## SiH3SiH2 on CoSi(100), Co/Si-terminated, precovered with EtCp at 1.9 nm⁻², 1.56 nm² cell
rev-vdW-DF2 results
d_min(Si–Co), adsorbate Si to surface Co: 2.27 Å
shortest Si(adsorbate)–Si(surface) bond length: 2.78 Å
d_min(H–Co), adsorbate H to surface Co: 1.53 Å
maximum Si–H bond distance in the adsorbate: 1.81 Å
d(Si–Si) in the adsorbate: 2.41 Å